DFT results

According to PBEsol+D3(BJ), a neutral vacant magnesium site (Va_Mg) in orthorhombic LiMgN (24-atom supercell, elemental reference states) (remark: doubtful: it includes the strain energy of another functional's geometry) has an energy of formation of 4.4 eV.
According to WC, a neutral vacant hafnium site (Va_Hf) (site 1 of 2) in rhombohedral Hf2Zr2C3 (No. 160) (28-atom supercell, elemental reference states) (remark: doubtful: it includes the strain energy of another functional's geometry) has an energy of formation of 8.3 eV.
According to r²SCAN, a neutral vacant nitrogen site (Va_N) (site 1 of 4) in monoclinic GeSi2N4 (No. 9) (28-atom supercell, elemental reference states) (remark: doubtful: it includes the strain energy of another functional's geometry) has an energy of formation of 4.5 eV.
At the GGA-PBEsol level, a neutral vacant aluminum site (Va_Al) (site 4 of 5) in trigonal GaAl5N6 (No. 156) (48-atom supercell, elemental reference states) shows an energy of formation of 9.4 eV.
According to SCAN, a neutral vacant selenium site (Va_Se) in trigonal TiMoSeTe3 (No. 156) (24-atom supercell, elemental reference states) (remark: doubtful: it includes the strain energy of another functional's geometry) has an energy of formation of 1.8 eV.
At the PBE+D3 level, a neutral vacant gallium site (Va_Ga) (site 1 of 3) in monoclinic ordered Ga0.5Al0.5N (No. 8) (24-atom supercell, elemental reference states) (remark: doubtful: it includes the strain energy of another functional's geometry) shows an energy of formation of 7.2 eV.
According to SevenNet-l3i5 (machine-learned potential), a neutral hydrogen interstitial defect (H_i) in monoclinic ZnSiO3 (No. 12) (30-atom supercell, elemental reference states) has an energy of formation of 0.9 eV.
According to MACE-MPA-0+D3(BJ) (machine-learned potential), a neutral vacant sulfur site (Va_S) in monoclinic ordered MoS0.5SeTe0.5 (No. 11) (24-atom supercell, elemental reference states) has an energy of formation of 3.1 eV.
According to GGA-PBEsol, neutral silver on the carbon site (Ag_C) in hexagonal KMo2AgC2 (No. 187) (24-atom supercell, elemental reference states) has an energy of formation of 2.7 eV.
According to MACE-MPA-0+D3(BJ) (machine-learned potential), a neutral lithium interstitial defect (Li_i) in 2H-WSe2 (No. 194) (+1% biaxial (0001) strain, 24-atom supercell, Se-rich conditions) has an energy of formation of -1.3 eV.
At the r²SCAN level, a neutral vacant zirconium site (Va_Zr) in tetragonal ZrSiTe (No. 129) (24-atom supercell, elemental reference states) (remark: doubtful: it includes the strain energy of another functional's geometry) shows an energy of formation of 4.4 eV.
According to LDA, neutral tellurium on the selenium site (Te_Se) in hexagonal ordered W0.5Mo0.5SeTe (No. 187) (24-atom supercell, elemental reference states) (remark: doubtful: it includes the strain energy of another functional's geometry) has an energy of formation of 0.5 eV.
According to r2SCAN+D3(BJ), a neutral vacant tellurium site (Va_Te) (site 6 of 6) in trigonal Bi5SbTe6 (No. 156) (36-atom supercell, elemental reference states) (remark: doubtful: it includes the strain energy of another functional's geometry) has an energy of formation of 2.1 eV.
At the r²SCAN level, a neutral Cl-on-As antisite in Ca3AsCl3 (Pm-3m) (28-atom cell, from the pure elements) shows an energy of formation of 1.6 eV.
At the PET-OMat-S (machine-learned potential) level, neutral nitrogen on the carbon site (N_C) in trigonal Zr3CN2 (No. 164) (24-atom supercell, elemental reference states) shows an energy of formation of -1.7 eV.
According to MACE-MPA-0 (machine-learned potential), neutral nickel on the hafnium site (Ni_Hf) in tetragonal HfNi4As2 (No. 136) (28-atom supercell, elemental reference states) has an energy of formation of 2.3 eV.